Computed values

Nb2Ta4Si2C7P (P3m1, No. 156), two solute atoms far from each other
functional: r2SCAN+SOC
remark: doubtful: it includes the strain energy of another functional's geometry
pair interaction energy E_int (negative values indicate attraction): -1.184 eV

In7CdP4As3Sb (P1, No. 1), dopants close together
functional: r²SCAN
remark: doubtful: the cells may differ in a second way, such as a distortion that only some of them made, so their differences needn't come from the stated change
pair interaction energy E_int (negative values indicate attraction): 0.354 eV

platinum gold tin antimonide PtAu5Sn6Sb6 (P1, No. 1), dopant pair: middle
functional: HSE06
remark: doubtful: it includes the strain energy of another functional's geometry
pair interaction energy E_int (negative values indicate attraction): -0.164 eV

Ag3ScAs2O7N (Cm, No. 8), dopants close together
functional: PBEsol
remark: doubtful: the reference from which the result counts may be unsound
pair interaction energy E_int (negative values indicate attraction): -0.773 eV

La8Sb2Se5S (Cm, No. 8), two solute atoms far from each other
functional: PET-MAD-S 1.6 (machine-learned potential)
pair interaction energy E_int (negative values indicate attraction): 0.017 eV

Ga6CdN2P5 (Imm2, No. 44), dopants close together
functional: optPBE-vdW
remark: doubtful: it includes the strain energy of another functional's geometry
pair interaction energy E_int (negative values indicate attraction): -0.541 eV

Mo3Ta3S5NSe6, isolated sheet, dopant pair: middle
functional: PBEsol
remark: doubtful: the reference from which the result counts may be unsound
pair interaction energy E_int (negative values indicate attraction): -0.371 eV

Pd6Se7Cl (P21/m, No. 11), dopant pair: middle
functional: HSE06
remark: doubtful: it includes the strain energy of another functional's geometry
pair interaction energy E_int (negative values indicate attraction): -0.396 eV

Au-Cd-Cu-Zn compound Au8CdCu5Zn2 (P-1, No. 2), dopant pair: middle
functional: PET-MAD-S 1.6 (machine-learned potential)
pair interaction energy E_int (negative values indicate attraction): -0.141 eV

Zn8BS9 (R3m, No. 160), two solute atoms far from each other
functional: CHGNet 0.3.0 (machine-learned potential)
pair interaction energy E_int (negative values indicate attraction): -0.067 eV

sodium cadmium oxide NaCd7O8 (P4/mmm, No. 123), two solute atoms far from each other
functional: LDA
remark: doubtful: it includes the strain energy of another functional's geometry
pair interaction energy E_int (negative values indicate attraction): 0.320 eV

zirconium cobalt gallium silicide Zr2Co12GaSi6 (P1, No. 1), dopant pair: middle
functional: r2SCAN+SOC
remark: doubtful: it includes the strain energy of another functional's geometry
pair interaction energy E_int (negative values indicate attraction): 0.748 eV

sodium magnesium carbide NaMg7C12 (C2/m, No. 12), dopants close together
functional: LDA
remark: doubtful: it includes the strain energy of another functional's geometry
pair interaction energy E_int (negative values indicate attraction): 0.104 eV

Ga10Mg2B3N3P12 (Cm, No. 8), two solute atoms far from each other
functional: r2SCAN+D4
remark: doubtful: it includes the strain energy of another functional's geometry
pair interaction energy E_int (negative values indicate attraction): 1.862 eV

vanadium indium selenide VIn7Se8 (Pm, No. 6), dopant pair: middle
functional: LDA
remark: doubtful: it includes the strain energy of another functional's geometry
pair interaction energy E_int (negative values indicate attraction): -0.119 eV

Ca2Na4Ge2ICl11 (P1, No. 1), two solute atoms far from each other
functional: r2SCAN+rVV10
pair interaction energy E_int (negative values indicate attraction): 0.146 eV